Calculated properties

B2S2Te in No. 109, pressure: 4.5 GPa by GGA-PBE => average volume per atom 16.1 A^3/atom
In2GaSe2S2 in P3m1 by rSCAN => DOS near E_F (about ±0.2 eV) 0.429 states/eV per atom
CInNbS in No. 160 by PET-OMat-S (machine-learned potential) => bulk modulus 58 GPa
HLiNb2O6 in No. 146, pressure: 1.5 GPa by GGA-PBE => average volume per atom 9.8 A^3/atom
CuMgO2 in No. 187 by GGA-PBE (remark: doubtful: the cell is unstable against strain in DFT) => C11 134.5 GPa, C12 147.7 GPa, C13 86.50 GPa, C33 276.1 GPa, C44 72.88 GPa
HfO4V in No. 166 by MACE-MPA-0 (machine-learned potential) (remark: without LO-TO splitting) => highest optical phonon frequency at Γ 559 cm⁻¹
Ga4TeSe2S in Cm by PET-OMat-S (machine-learned potential) => formation energy from the elements -0.39 eV/atom
Al3B5N8 in No. 156, pressure: 1 GPa by LDA => DOS near E_F (about ±0.4 eV) 0.177 states/eV per atom
SiPbN2F2 in Cmmm, at 5 GPa by CHGNet 0.3.0 (machine-learned potential) => average volume per atom 11.9 A^3/atom
BaHfS3 in No. 194 by GGA-PBE => average volume per atom 25.7 A^3/atom
antifluorite Cu2Te by LDA => formation energy from the elements 0.18 eV/atom [measured: Cu2Te (phase not stated): formation enthalpy = -10 kcal/mol (298 K)]
BiCaMn2Sb in No. 156, uniaxial [11-20] strain of +1.6%, laterally clamped by LDA => net spin moment 0.00 μB per atom